Simulation summary

Compound & System & Functional & Remark & Shortest Cl_ads–Sr_surf bond distance [Å] \\
\hline
atomic Cl adsorbed on bare tetragonal SrTiO3(001), SrO-ended & 0.83 adsorbates per nm² & r2SCAN+rVV10 & the real surface's reconstruction is left out & 2.95 \\